Computed values

At the RPBE level, Sb substituting for Si at the metastable form of the coincidence interface of Si-terminated NiSi2(111) with N-terminated TiN(111) (areal solute density 1/0.88 nm⁻², commensurate 7:12 surface cells, θ = 10.9°, ε(TiN) = -2.8%, -2.8%) (remark: not checked against measurements; an idealized interface, with no sites tried inside the TiN; the clean interface may be only metastable) shows an E_seg,min (from a substitutional site in bulk NiSi2, negative if bound) of -1.10 eV.
According to ωB97X-D3(BJ), the transition state of the gas-phase protolysis SiH3N(CH3)2 + (CH3)2NNH2 → SiH2(N(CH3)2)(NHN(CH3)2) + H2 (on the singlet potential energy surface) has an imaginary frequency magnitude of 1404 cm^-1, a length of the additional Si-H bond between the two reactants of 1.92 Å, a MBO(Si–H) for the additional bond between reactants 1 and 2 of 0.17 and a total Hirshfeld charge of the reactant 1 fragment of -0.15 e.
At the HISS level, P on Si's site next to a vacancy of N in beta-Si3N4 (P63/m) (on the N site with 3 Si neighbours at a mean 1.74 Å, net spin 0 μB at charge +2 and 1 μB at charge +1) (remark: one charge is never the lowest (negative U); one vibration describes it poorly; such barriers missed their lab check, and real ones can be far lower) shows a hole capture barrier Eb (classical, CCD, initial charge state q = +1) of 0.07 eV.
According to PBEsol on HSE06 geometries, the O(i)-Nb(Zr) associate in m-ZrO2 (charge -2, spin 1/2, about C1 symmetry, nucleus: Zr with 7 O at 2.05 to 2.38 Å, 3.42 Å from the atom with the most spin) (remark: hardly checked against measurements for such a metal; the isotropic part lacks core polarization) has a ⁹¹Zr dipolar hyperfine term T (A∥ = a_iso + 2T) of 0.45 MHz.
According to HSE06, the Cr(Al) defect in corundum (Al2O3) (charge +2, spin 1/2, about C1 symmetry, nucleus: O with 1 Cr at 1.68 Å and 3 Al at 1.99 to 2.23 Å, 1.68 Å from the atom with the most spin) has a ¹⁷O isotropic hyperfine coupling constant of 10.3 MHz, a uniaxial hyperfine constant b of the oxygen-17 nucleus (A∥ = a + 2b) of 8.11 MHz, an atomic spin population (Voronoi partitioning) of -0.107 electrons, an integrated s spin density inside the atomic PAW sphere of -0.002 electrons and a l = 1 component of the spin population in the atom's PAW sphere of -0.102 electrons.
According to HSE06 on r²SCAN geometries, a Ga atom (bonded to 4 O and 1 H; to 4 O without the defect; 2.11 Å from the defect) at an O vacancy holding one H (charge -1; as H on metal; the missing O was bonded to 1 In and 2 Ga; nearest metals Ga at 1.3 Å, Ga at 1.8 Å, In at 2.4 Å, Ga at 3.1 Å and Ga at 3.6 Å) in amorphous In-Ga oxide (In:Ga = 1:5) (remark: such values missed their lab check; a learned potential made the glass; the structure isn't a minimum in HSE06; it may ionize in a larger cell; metals trap two of the electrons, and in HSE06 such forms are almost never as stable as charge +1) has a ⁷¹Ga C_Q of -18.1 MHz.
At the HSE06 level, the Ga(i)-P(N) associate in GaN (gallium nitride) (μ_tot(q = +3) = 0 μB, μ_tot(q = +2) = 1 μB, q = +2 in a metastable atomic configuration) (remark: one charge is never the lowest (negative U); such barriers missed their lab check, and real ones can be far lower) shows a Marcus barrier height for electron trapping at the defect with charge +3 of 0.04 eV, a hole capture barrier Eb (classical, CCD, initial charge state q = +2) of 0.92 eV and a Marcus barrier for hole capture in charge state +2 of 1.01 eV.
At the rev-vdW-DF2//r²SCAN+rVV10 level, the reaction Ga(C2H5)3(g) → Ga(C2H5)2* + C2H5* (dissociative adsorption; Ga(C2H5)2 goes to the N atom and C2H5 to the In atom) at two bonded surface atoms (bare In and bare N) on clean (11-20) face of InN (surface supercell of 1.40 nm²) (remark: r2SCAN+rVV10 missed its lab check on barriers) shows an Ea (relative to the adsorbed state) of 0.26 eV, a transition-state energy relative to the separated reactants of -1.61 eV and an energy barrier of the reverse step of 0.45 eV.